First-principles data

When neutral V$_{Co}$ (site 2 of 3) in CrCo$_{7}$ (#187) (24 atoms per supercell) is calculated with PBEsol+DMFT, the max. long-lived d moment (PM state) is 0.693 μ_B and the maximum equal-time d-shell moment is 2.178 μ_B.

When Au$_{Co}$ in L12 TiCo$_{3}$ (substituted fraction x = 1/24) is calculated with PBEsol+DMFT, the max. long-lived d moment (PM state) is 0.368 μ_B and the maximum equal-time d-shell moment is 1.618 μ_B.

We ran PBEsol+DMFT on Co$_{Mn}$ in Heusler MnFe$_{2}$Si (substituted fraction x = 1/8) and found that its max. long-lived d moment (PM state) is 2.636 μ_B and its maximum equal-time d-shell moment is 2.990 μ_B.

We ran PBEsol+DMFT on a (10$\bar{1}$0)-oriented IrCo surface (#164) (d$_{slab}$ = 4.6 Å) and found that its max. long-lived d moment (PM state) is 1.128 μ_B, its maximum equal-time d-shell moment is 1.741 μ_B and its ratio of the quasiparticle effective mass to the band mass is 2.372.

When vanadium at the Ti position in TiCu$_{5}$ (#216) (substituted fraction x = 1/4) is calculated with PBEsol+DMFT, the max. long-lived d moment (PM state) is 2.771 μ_B and the maximum equal-time d-shell moment is 3.132 μ_B.

We ran PBEsol+DMFT on MnNiF$_{6}$ (#148) and found that its max. long-lived d moment (PM state) is 2.956 μ_B and its maximum equal-time d-shell moment is 3.080 μ_B.

When Pd$_{2}$CuAs (#225) is calculated with PBEsol+DMFT, the max. long-lived d moment (PM state) is 0.014 μ_B and the maximum equal-time d-shell moment is 0.707 μ_B.

When Mo$_{W}$ in WZn$_{6}$ (#225) (substituted fraction x = 1/4) is calculated with PBEsol+DMFT, the max. long-lived d moment (PM state) is 0.404 μ_B and the maximum equal-time d-shell moment is 1.710 μ_B.